Calculated properties

| compound | space group | theory | remark | ΔH_mix relative to CaWO₄ (I41/a) and CaSeO₄ (I41/a) [meV/atom] |
|---|---|---|---|---|
| Ca2WSeO8 | I-4 | revTPSS | doubtful: it includes the strain energy of another functional's geometry | -2.706 |